Computed values

Al2C2MoW3 (space group No. 156) by r2SCAN => density ρ 11.43 g/cc, average nearest-neighbor distance 2.283 angstrom, cell parameter a 2.991 angstrom, lattice parameter c 13.61 angstrom, average of the 3 shortest interatomic distances from the W site 2.121 angstrom
GaN4 (space group P-1) by r2SCAN => density ρ 3.324 g/cc, average nearest-neighbor distance 1.355 angstrom, mean Ga–neighbor distance (6 nearest neighbors) 2.119 angstrom